DFT results

crystal  symmetry  system  functional  result
ordered W$_{0.5}$Mo$_{0.5}$  R$\bar{3}$m, rhombohedral  at 12 GPa  GGA-PBE  atomic volume 15.6 A^3/atom
In2Al3P5  Imm2  +2% biaxial strain in the (100) plane, other dimensions held  HSE06@PBE  theoretical VBM–CBM gap 1.94 eV
HfGeO$_{4}$ (hafnium germanate)  Cmmm, orthorhombic  -  WC  directionally averaged hole effective mass (harmonic mean) 1.810 m0
ordered In$_{1.5}$Al$_{0.5}$BN$_{3}$  Cm, monoclinic  at 10 GPa  r²SCAN  directionally averaged hole effective mass (harmonic mean) 0.520 m0
ordered Zr$_{0.25}$Ti$_{0.75}$Si$_{0.5}$Ge$_{0.5}$  Pm, monoclinic  -  LAK  theoretical VBM–CBM gap 0.00 eV
ordered MoS$_{0.5}$SeTe$_{0.5}$  P3m1, trigonal  biaxially strained by +1.5% in the (0001) plane, cell otherwise fixed  rSCAN  CBM effective mass 0.64 m0
Zn2AsBr  R3m  +0.75% uniaxial strain along [11-20]  r²SCAN  atomic volume 25.7 A^3/atom
NbNO  I41md  -1% uniaxial strain along [110]  PET-OMat-S (machine-learned potential)  strain energy per atom 0.632 meV atom⁻¹; uniaxial tensile stress (negative in compression) -1.473 GPa
ordered Sn$_{0.5}$Ge$_{0.5}$S$_{0.25}$Se$_{0.75}$  Pm, monoclinic  under uniaxial strain of -1.2% in the [100] direction  LDA  theoretical minimum direct band gap 0.793 eV
Cu$_{2}$Pt$_{3}$ intermetallic  P$\bar{3}$m1, trigonal  -  GGA-PBEsol  ΔH$_{f}$ 0.18 eV/atom
rhombohedral antimony  R$\bar{3}$m, rhombohedral  +1% (0001) biaxial strain  SCAN  strain energy per atom 1.995 meV atom⁻¹; average of the two in-plane principal stresses (tension taken as positive) 1.056 GPa
ordered Sn$_{0.25}$Si$_{0.75}$O$_{2}$  Fmm2, orthorhombic  -  GGA-PBEsol  ρ 2.283 g/cm3; ⟨d$_{NN}$⟩ 1.636 Å; cell length a 5.430 Å; lattice constant b 12.99 Å; c 13.65 Å; avg. NN distance at the Sn site (4 neighbors) 1.908 Å